r²SCAN+U predicts that cubic CaMnO2 (Fd-3m) has a calculated minimum direct band gap of 3.35 eV.